DFT results

Compound, Space group, Functional, Remark, Spin-summed Fermi surface area [Å⁻²], Average Fermi velocity [×10⁵ m/s], "g(E_F), electronic density of states per atom at the Fermi level [states/(eV atom)]"
C15 Al2Ca, Fd-3m, HSE06, not checked against measurements, 26.7, 9.80, 0.367
L12 Mg3In, Pm-3m, RPBE, not checked against measurements, 33.5, 11.8, 0.428
B19 PtMo, -, r²SCAN with spin–orbit coupling, not checked against measurements, 29.8, 5.18, 0.696
cubic LiRhGa₂ intermetallic, No. 225, TASK, not checked against measurements, 37.1, 10.4, 0.313
cubic Li₂MgIn intermetallic, No. 225, LAK, not checked against measurements, 26.3, 11.2, 0.277
CaCu5-type Cu₅Sr, -, HSE06, not checked against measurements, 28.4, 9.46, 0.353
Zr2Al, I4/mcm, TASK, not checked against measurements, 22.3, 4.16, 0.783
hexagonal LuCd₂ intermetallic, No. 191, RPBE, not checked against measurements; the lattice has imaginary phonons at 295 K in one or more functionals, 28.3, 7.58, 0.623
cubic Ca, No. 229, RPBE, not checked against measurements; the lattice has imaginary phonons at 295 K in one or more functionals, 25.6, 4.35, 1.84
alpha-BiLi, -, r²SCAN with spin–orbit coupling, not checked against measurements, 24.1, 12.5, 0.315
S-MgCuAl₂, -, r²SCAN with spin–orbit coupling, not checked against measurements, 25.0, 10.6, 0.263
NiAs-type NiBi, P63/mmc, r²SCAN with spin–orbit coupling, not checked against measurements, 30.4, 6.57, 0.703